DFT results

V2MnPd6 (C2/m) / r2SCAN meta-GGA / formation energy from the elements -0.29 eV per atom
La$_{2}$CuTiS$_{5}$ (Cmc2$_{1}$) / r2SCAN meta-GGA / formation energy from the elements -1.91 eV per atom
Cs$_{2}$SrCaCl$_{6}$ (Fm$\bar{3}$m) / r²SCAN+rVV10 / formation energy from the elements -2.69 eV per atom
TiW2Mn (P4/nmm) / r2SCAN meta-GGA / formation energy from the elements -0.01 eV per atom
Y$_{8}$Te$_{4}$Se$_{3}$S (R$\bar{3}$m) / r²SCAN+rVV10 / formation energy from the elements -1.84 eV per atom
Li2CoI4 (I-42m) / r²SCAN+U+rVV10 / formation energy from the elements -0.89 eV per atom
Li2PbPaCl8 (P-1) / r²SCAN+rVV10 / formation energy from the elements -1.97 eV per atom
C$_{10}$H$_{16}$ClCuN$_{4}$S$_{2}$ (C2/c) / r²SCAN+rVV10 / formation energy from the elements -0.13 eV per atom
LaAuZn$_{2}$Ge (Imm2) / r2SCAN meta-GGA / formation energy from the elements -0.61 eV per atom
Ca$_{4}$RhIn (C2/c) / r2SCAN meta-GGA / formation energy from the elements -0.42 eV per atom
Ba3TiTa4O15 (P4/mbm) / r2SCAN meta-GGA / formation energy from the elements -3.30 eV per atom
MnAlPaO$_{5}$ (C2/c) / r²SCAN+U / formation energy from the elements -3.06 eV per atom
Ca$_{2}$Pd$_{7}$InP$_{3}$ (I$\bar{4}$m2) / r2SCAN meta-GGA / formation energy from the elements -0.88 eV per atom
Pd$_{8}$Ga$_{2}$B (C2/m) / r2SCAN meta-GGA / formation energy from the elements -0.38 eV per atom
V$_{2}$WO$_{8}$ (Cm) / r2SCAN meta-GGA / formation energy from the elements -2.39 eV per atom
RhGeTe$_{4}$ (Cmc2$_{1}$) / r²SCAN+rVV10 / formation energy from the elements -0.22 eV per atom
KAgBaCl$_{4}$ (P2$_{1}$/m) / r²SCAN+rVV10 / formation energy from the elements -2.07 eV per atom
Y5Ru4Cu (P4/mmm) / r2SCAN meta-GGA / formation energy from the elements -0.31 eV per atom
V6InSn (Pm-3) / r2SCAN meta-GGA / formation energy from the elements -0.07 eV per atom
La$_{2}$NiPtZn$_{4}$ (Amm2) / r2SCAN meta-GGA / formation energy from the elements -0.58 eV per atom
Cs$_{2}$AgBaCl$_{5}$ (Cmc2$_{1}$) / r²SCAN+rVV10 / formation energy from the elements -2.15 eV per atom
Sc$_{2}$Co$_{6}$B (I4/mmm) / r2SCAN meta-GGA / formation energy from the elements -0.18 eV per atom
YSc$_{2}$GaN (P4/mmm) / r2SCAN meta-GGA / formation energy from the elements -1.21 eV per atom
Na3CoO2 (P42/mnm) / r2SCAN meta-GGA / formation energy from the elements -1.26 eV per atom